DFT results

| Compound | Space group | Functional | Remark | Mixing enthalpy with respect to P4/mmm Sr2HfTiO6 and P4/mmm Pb2HfTiO6 [meV/atom] |
|---|---|---|---|---|
| SrPbHfTiO6 | Pmmm | DFT (PBEsol) | doubtful: the cell and its end members may not have kept one structure | -0.819 |